## PdAg3Au2Sn2 intermetallic in Pm, #6
PET-OMat-S (machine-learned potential) results
volume per atom: 19 Å^3/atom

## zirconium aluminum carbide Zr3Al3C5 in P6_3/mmc, #194, (0001) in-plane biaxial strain of -1%
PET-MAD-S 1.6 (machine-learned potential) results
volume per atom: 12 Å^3/atom